Simulation summary

wurtzite GaN [P63mc], Ag on Ga's site, charge 0, spin 1, about Cs symmetry, nucleus: Ga with 4 N at 1.94 to 1.95 Å, 1.94 Å from the atom with the most spin, mean of 2 alike, the higher in axial coupling's size of 2 such
functional: r²SCAN on HSE06 geometries
⁶⁹Ga quadrupolar coupling constant C_Q: 7.22 MHz
Voronoi atomic spin population ρ: -0.001 electrons